Task: estimate the r2SCAN+rVV10 result for Ti2Pd3 (C2/m, no. 12).
Answer: formation energy per atom -0.59 eV/atom